{"compound": "CaMg6Cu6", "space_group": "C2/m", "system": "Mn substituting for Cu (site 2 of 2), 1 in 12", "method": "optB88-vdW", "N(E) within ~0.4 eV of E_F [states/eV per atom]": 0.457, "spin polarization around the Fermi energy [%]": -9.19, "net spin magnetisation per cell [μ_B]": 3.241, "maximum spin magnetic moment on a single atom [μ_B]": 3.392}
{"compound": "La4Al3FeC4N4", "space_group": "I-42m", "method": "r2SCAN", "N(E) within ~0.4 eV of E_F [states/eV per atom]": 0.196, "spin polarization around the Fermi energy [%]": -60.94, "maximum spin magnetic moment on a single atom [μ_B]": 2.256}